crystal  system  theory  remark  thermodynamic threshold (T = 0 K) [eV]
dissociative electron attachment to gas-phase SbCl2(SH) yielding Cl⁻ and SbCl(SH)  -  CCSD(T)//ωB97X-D3(BJ)  not checked against measurements  -0.19
process HfClBr(g) + e⁻ → HfBr(g) + Cl⁺(g) + 2e⁻  -  r2SCAN-D4//ωB97X-D3(BJ)  not checked against measurements  18.46
gas-phase ion-pair process e⁻ + TiCl3(OH) → TiCl3⁺ + OH⁻ + e⁻  -  B2GP-PLYP-D3(BJ)//ωB97X-D3(BJ)  not checked against measurements  11.53
Si2H4(g) + e⁻ → SiH2⁻(g) + SiH2(g)  parent molecule: disilene  B2GP-PLYP-D3(BJ)//ωB97X-D3(BJ)  not checked against measurements  1.61
gas-phase dissociative ionization e⁻ + RhCp(NH3) → Rh(NH3) + Cp⁺ + 2 e⁻  -  PBE0-D3(BJ)//ωB97X-D3(BJ)  not checked against measurements  11.61
dissociative electron attachment to gas-phase CF2I2 yielding I⁻ and CF2I  -  PBE0-D3(BJ)//ωB97X-D3(BJ)  not checked against measurements  -1.02
gas-phase dissociative ionization e⁻ + RhCp(CNMe) → RhCp + CNMe⁺ + 2 e⁻  CNMe: methyl isocyanide  r2SCAN-D4//ωB97X-D3(BJ)  not checked against measurements; a ground state's spin is unsure  13.34
gas-phase dissociative electron attachment e⁻ + MgMe(OH) → Mg(OH) + CH3⁻  -  PBE0-D3(BJ)//ωB97X-D3(BJ)  not checked against measurements  2.66
dissociative electron attachment to gas-phase LaOBr yielding Br⁻ and LaO  -  ωB97M-V//ωB97X-D3(BJ)  not checked against measurements  1.09
dissociative attachment of a free electron to CHClBr2 (gas phase, products CClBr2⁻ and H)  -  CCSD(T)//ωB97X-D3(BJ)  not checked against measurements  1.68
gas-phase dissociative electron attachment e⁻ + SiMe2Br → SiMe2 + Br⁻  -  ωB97M-V//ωB97X-D3(BJ)  not checked against measurements  -0.30
the gas-phase dissociative electron attachment e⁻ + SiFBr2I → SiBr2I⁻ + F  -  r2SCAN-D4//ωB97X-D3(BJ)  not checked against measurements  3.18
gas-phase dissociative electron attachment e⁻ + GeHMe2 → GeMe2⁻ + H  -  ωB97M-V//ωB97X-D3(BJ)  not checked against measurements  1.76
gas-phase dissociative ionization e⁻ + AlH3(NHMe2) → AlH2(NHMe2) + H⁺ + 2 e⁻  -  ωB97M-V//ωB97X-D3(BJ)  not checked against measurements  17.30
gas-phase ion-pair formation e⁻ + InMe2(OMe) → InMe2⁺ + OCH3⁻ + e⁻  -  ωB97M-V//ωB97X-D3(BJ)  not checked against measurements  7.70
electron-induced cleavage of a free Si(CF3)Cl2 molecule into neutral SiCl2, the CF3⁺ fragment ion and 2 outgoing electrons  -  PBE0-D3(BJ)//ωB97X-D3(BJ)  not checked against measurements  10.82
dissociative electron attachment to gas-phase CF3COF yielding F⁻ and CF2CFO  parent molecule: trifluoroacetyl fluoride  B2GP-PLYP-D3(BJ)//ωB97X-D3(BJ)  not checked against measurements  1.53
gas-phase dissociative ionization e⁻ + GaHMe2 → GaMe2 + H⁺ + 2 e⁻  -  r2SCAN-D4//ωB97X-D3(BJ)  not checked against measurements  16.92
the gas-phase ion-pair formation e⁻ + FeOF → FeO⁺ + F⁻ + e⁻  -  ωB97M-V//ωB97X-D3(BJ)  not checked against measurements; a ground state's spin is unsure  10.24
the gas-phase dissociative electron attachment e⁻ + SiMe2Br2 → SiMeBr2 + CH3⁻  -  r2SCAN-D4//ωB97X-D3(BJ)  not checked against measurements  3.69
gas-phase dissociative ionization e⁻ + BH2(OtBu) → BH2 + OtBu⁺ (rearranged) + 2 e⁻  -  ωB97M-V//ωB97X-D3(BJ)  not checked against measurements  11.88
process NBr2(g) + e⁻ → NBr(g) + Br⁺(g) + 2e⁻  -  ωB97M-V//ωB97X-D3(BJ)  not checked against measurements  13.20
the gas-phase dissociative electron attachment e⁻ + PdCl2(PMe3) → PdCl(PMe3) + Cl⁻  -  ωB97M-V//ωB97X-D3(BJ)  not checked against measurements  -0.39
gas-phase dissociative electron attachment e⁻ + Hf(MeCp)(NMe2)2 → Hf(MeCp)(NMe2)⁻ + NMe2  -  B2GP-PLYP-D3(BJ)//ωB97X-D3(BJ)  not checked against measurements; spin-contaminated  3.75
dissociative electron attachment to gas-phase GaOBr yielding Br⁻ and GaO  -  B2GP-PLYP-D3(BJ)//ωB97X-D3(BJ)  not checked against measurements  0.15
dissociative electron attachment to gas-phase ZrF4(AsH3) yielding F⁻ and ZrF3(AsH3)  -  B2GP-PLYP-D3(BJ)//ωB97X-D3(BJ)  not checked against measurements  3.38
the gas-phase dissociative ionization e⁻ + SiCl2(AsH3) → SiCl2 + AsH3⁺ + 2 e⁻  -  CCSD(T)//ωB97X-D3(BJ)  not checked against measurements  9.82
gas-phase electron-impact dissociative ionization e + VOF → VO⁺ + F + 2e  -  CCSD(T)//ωB97X-D3(BJ)  not checked against measurements; some of this molecule's thresholds have a large triples correction  13.02
gas-phase dissociative ionization e⁻ + HfCpF2 → HfCpF⁺ + F + 2 e⁻  -  ωB97M-V//ωB97X-D3(BJ)  not checked against measurements  13.22
gas-phase dissociative electron attachment e⁻ + SnMeI2 → SnMeI + I⁻  -  ωB97M-V//ωB97X-D3(BJ)  not checked against measurements  -1.58
the gas-phase dissociative ionization e⁻ + AsS → As⁺ + S + 2 e⁻  -  CCSD(T)//ωB97X-D3(BJ)  not checked against measurements; an atom's spin-orbit lowering may be too small  13.62
gas-phase dissociative electron attachment e⁻ + SnMe3(SiMe3) → SnMe2(SiMe3) + CH3⁻  -  B2GP-PLYP-D3(BJ)//ωB97X-D3(BJ)  not checked against measurements  2.86